DFT results

ScZr₂Al₃ [Imma]; DFT-r2SCAN; electronic DOS in a window of about ±0.4 eV centered on the Fermi energy 0.702 states/eV per atom
HfTi₂Ni₂Si₃ [Pm], Cu at the Ni position (CuNi) (5-fold site), 1 in 8; DFT-r2SCAN; electronic DOS in a window of about ±0.4 eV centered on the Fermi energy 0.771 states/eV per atom